Simulation summary

Ca3CoN3 [P6_3/m] by r2SCAN → shear modulus 52 GPa, Young's modulus 129 GPa
ordered Ge0.25Si0.75O2 [P3_221] by r2SCAN → density-of-states mass of the electrons 0.55 mₑ, density-of-states mass of the holes 11.54 mₑ, electrons' least distance to the next band, among the states near their edge 1.33 eV, electron mass in the lightest direction 0.54 mₑ, electron mass in the heaviest direction 0.57 mₑ, distance from the electrons' edge to the other spin's 0.00 eV
TiTa2C3 [Immm] by r2SCAN → ratio of the second-greatest to the greatest of the three principal plasma energies 0.98, share of sunlight that a flat surface absorbs 42 %, transmittance of daylight through a film 10 nm thick 49 %, plasmonic quality −ε1/ε2 at 633 nm 0.16, reflectance at 633 nm 43 %, contrast of the reflectance between polarisations at 633 nm 0 points
SrIn2P2 [P6_3/mmc] by r2SCANh → static permittivity 15.3
MgCd2Te3 [Imm2], temperature: 600, bands: hse06, carriers: electrons, doping: 19 by phonons at Γ and the response to a field (r2SCAN+rVV10) → static permittivity, as AMSET was given it 9.2, polar phonon's effective energy 22 meV
corundum-type Mg4Ta2O9 [P-3c1], start: r²SCAN by G₀W₀@r2SCAN → least direct gap by G0W0 from r2SCAN 6.94 eV, excess of the least direct gap over the band gap by G0W0 from r2SCAN 0.00 eV
Zr2ON2 [Ibca] by r2SCAN+rVV10 → energy of formation -2.45 eV per atom
Hg2CdTe2Se [Imm2] by r2SCANh → volume 33.0 Å³ per atom
scandium orthoaluminate (ScAlO3) [P6_3cm], (21-30) surface plane by r2SCAN → surface energy 1.42 J/m²
ZrCu4Ag [F-43m], gap: HSE06, wavelength: 248, period: 100, width: 30, height: 150 by PBEsol, with independent particles → film's refractive index n at 248 nm 1.99, film's extinction coefficient k at 248 nm 2.37
Na4Ni(PO4)2 [P2_1/c] by harmonic phonons (r2SCAN+U, with PBEsol+U's Born charges) → lowest optical phonon at Γ (negative if imaginary) by r2SCAN+U -18 cm⁻¹, highest phonon at Γ without the LO shift by r2SCAN+U 1121 cm⁻¹, lowest phonon among the waves that double the cell (negative if imaginary) by r2SCAN+U 30 cm⁻¹, most imaginary phonon (negative, or 0 if there is none) by r2SCAN+U -18 cm⁻¹, top of the phonon spectrum by r2SCAN+U 1133 cm⁻¹
CdI2-type silicon(IV) sulfide [P-3m1], temperature: 600, carriers: holes, doping: 19 by strained cells' stresses (r2SCAN+rVV10) → longitudinal modulus, as AMSET was given it 89 GPa
CsAu2Sn2 [C2/m] by r2SCAN → resistivity at 300 K 29.4 μΩ cm
Ba9In4 [I4/m] by r2SCAN → energy of formation -0.40 eV per atom
MoAlB MAB phase [Cmcm] by r2SCAN, from the optical spectrum → plasma energy of the free electrons 3.13 eV
Te2SeO7 [Pmn2_1] by HSE06+D3 → mean lattice thermal conductivity with one isotope of each element at 300 K by the Boltzmann equation in HSE06 1.71 W/(m K), rise in the lattice thermal conductivity in HSE06 at 300 K with one isotope of each element 0.58 %
CrTiSbO6 [P4_2nm] by Boltzmann equation in the hybrid HSE06 → share of the lattice thermal conductivity that is tunnelling between modes at 300 K by the Boltzmann equation in HSE06 2.35 %, mean width of the phonons, as a share of their frequency, at 300 K by the Boltzmann equation in HSE06 1.10 %
Cu2CdGeTe2Se2 [C2] by r2SCAN+rVV10 → bulk modulus 60 GPa
MgRh2Sn [Fm-3m], (111) surface by r2SCAN → surface energy 1.61 J/m²
BaAg2O2 [I4_1/amd] by HSE06 → volume 18.9 Å³ per atom
RhHgTl3 [C2/m] by PBEsol → logarithmic mean energy of the phonons that couple 5.1 meV, London penetration depth without defects 60 nm, coherence length without defects 440 nm, spread of the superconducting gap over the Fermi surface 49 %, product of λ and the phonons' mean square energy 38 meV²
La2Pd15Au2 [R-3m] by r2SCAN, for the best-conducting or the mean polarisation → energy of the lowest plasmon for the best-conducting or the mean polarisation 8.50 eV
KLiBaZnF6 [F-43m] by HSE06 → computed least direct gap 8.29 eV
(301) α-niobium subcarbide surface [Pnma] by r2SCAN → surface energy 2.86 J/m²
BaZnSbF [P4/nmm] by HSE06 with spin-orbit coupling → band gap by HSE06 with spin-orbit coupling 0.00 eV, inversion energy by HSE06 (negative if inverted) 0.42 eV
barium zinc oxide (BaZnO2) [P3_121] by r2SCANh → computed band gap 3.70 eV
HoNi2B [P6422] by r2SCAN+rVV10 → volume 13.0 Å³ per atom
(001) Li6ZnGe2 surface [C2/m] by r2SCAN → surface energy 0.43 J/m²
(110) CaGeN2 surface [I-42d] by r2SCAN → ionization potential 4.59 eV
Zr3Ti2Ge3 [P63/mcm] by r2SCAN+rVV10 → net moment 0.00 μB per atom
chalcopyrite copper aluminum sulfide, temperature: 300, mass of: Cu, mass: 27.0 by Boltzmann equation in r2SCAN, with Cu's mass set to 27 → mean lattice thermal conductivity at 300 K by the Boltzmann equation in r2SCAN, with one element's mass changed 12.91 W/(m K), lattice thermal conductivity in its best direction at 300 K by the Boltzmann equation in r2SCAN, with one element's mass changed 13.44 W/(m K), lattice thermal conductivity in its worst direction at 300 K by the Boltzmann equation in r2SCAN, with one element's mass changed 12.64 W/(m K), ratio of the best direction's lattice thermal conductivity to the worst's at 300 K by the Boltzmann equation in r2SCAN, with one element's mass changed 1.06, mean lattice thermal conductivity with one isotope of each element at 300 K by the Boltzmann equation in r2SCAN, with one element's mass changed 12.95 W/(m K), mean width of the phonons, as a share of their frequency, at 300 K by the Boltzmann equation in r2SCAN, with one element's mass changed 1.84 %
(001) ordered In0.5Ga0.5Bi surface [I-42d] by r2SCAN+rVV10 → surface energy 0.55 J/m²